Simulation summary

HSE06 + spin-orbit coupling gives InAs0.25P0.75/InP on InP(110) an Ec(InP) - Ec(InAs₀.₂₅P₀.₇₅) of 0.086 eV, an Ev(InAs₀.₂₅P₀.₇₅) - Ev(InP) of 0.185 eV, a calculated band gap of InAs₀.₂₅P₀.₇₅ of 1.114 eV and a calculated band gap of InP of 1.384 eV. HSE06 + spin-orbit coupling predicts that the In₀.₁₂₅Al₀.₅Ga₀.₃₇₅As/In₀.₃₇₅Ga₀.₆₂₅P heterojunction grown on GaAs₀.₉₃₇₅Sb₀.₀₆₂₅(001) has an Ec(In₀.₃₇₅Ga₀.₆₂₅P) - Ec(In₀.₁₂₅Al₀.₅Ga₀.₃₇₅As) of -0.118 eV, an Ev(In₀.₁₂₅Al₀.₅Ga₀.₃₇₅As) - Ev(In₀.₃₇₅Ga₀.₆₂₅P) of 0.167 eV, a calculated band gap of In₀.₁₂₅Al₀.₅Ga₀.₃₇₅As of 1.831 eV and a calculated band gap of In₀.₃₇₅Ga₀.₆₂₅P of 1.881 eV.